DFT results

Sc2MnPt9 (P4/mmm), O_i (q = 0) defect, supercell size: 24 atoms | vdW-DF-cx | electronic DOS in a window of about ±0.4 eV centered on the Fermi energy: 0.673 states/eV per atom | spin polarization P close to the Fermi level: 12.33 % | total spin moment per cell: 8.325 μ_B | largest local spin magnetic moment μ_spin: 3.792 μ_B
FePdNi2N (P4/mmm), Mn_Fe defect, on 1 of 6 sublattice sites | PBEsol | a-axis lattice constant: 3.757 Å | lattice constant c: 3.795 Å | average distance from the dopant site to its 2 nearest neighbors: 1.913 Å | relative variation of the volume per atom: 0.336 %
MnFe2Co8Ni (Cmm2), (010) surface, 5.2 Å film | PBEsol | electronic DOS in a window of about ±0.2 eV centered on the Fermi energy: 1.329 states/eV per atom | spin polarization P close to the Fermi level: -61.22 % | largest local spin magnetic moment μ_spin: 2.955 μ_B
Ge3Te4 (R-3m), Pb_Ge defect (site 1 of 2), on 1 of 12 sublattice sites | LDA (remark: doubtful: it includes the strain energy of another functional's geometry) | substitution energy E_sub: -0.11 eV
TiVO3 (R-3), N_O defect, on 1 of 24 sublattice sites | r2SCAN (remark: doubtful: the moment doesn't fit the electron count, so bands are partly filled on this k-mesh) | total spin moment per cell: 0.556 μ_B | largest local spin magnetic moment μ_spin: 1.989 μ_B
HfSi3Ge3C7 (Cm) | PBEsol (remark: doubtful) | effective mass of electrons: 0.43 mₑ
Mg2Cd4HgSe7 (R3m), As_Se defect (site 3 of 7), on 1 of 28 sublattice sites | HSE06 (remark: doubtful) | calculated width of the largest electronic gap close to EF: 0.883 eV | total spin moment per cell: 0.000 μ_B | largest local spin magnetic moment μ_spin: 0.000 μ_B
(1 0 1)-oriented Ti5Te4 surface (I4/m), 3.4 Å thick layer | HSE06 | ionization potential: 4.65 eV